PBEsol predicts that Cu₆In₃Sc₂GaO₁₂ (space group #162) has an energy of mixing from Cu2InGaO4 and Cu2InScO4 in the P-3m1 structure of 6.981 meV/atom.